At the r2SCAN+rVV10 level, a random solid solution of CdSnP<sub>0.75</sub>As<sub>1.25</sub> (I-42d, #122) shows an E<sub>f</sub> of -0.2 eV atom⁻¹. According to HSE06 hybrid DFT, V<sub>Si</sub> in BaCa<sub>2</sub>MgSi<sub>2</sub>O<sub>8</sub> (P-3, #147) has a (3+/2+) CTL above the VBM of 0.26 eV, a (3+/2+) CTL below the CBM of 6.67 eV, a (2+/1+) CTL above the VBM of 1.77 eV, a (2+/1+) CTL below the CBM of 5.16 eV, a (1+/0) CTL above the VBM of 1.78 eV and a donor ionization energy (1+/0) of 5.15 eV. According to r2SCAN meta-GGA, the (211) face of NdPd2O4 (I41/a) (outermost layer O, subsurface O and NdO) has a vacuum work function of 5.0 eV. At the r2SCAN meta-GGA level, the Ta<sub>3</sub>W(001) surface (P4/mmm, #123) (top layer TaW, then 2 Ta) shows a vacuum work function of 3.9 eV.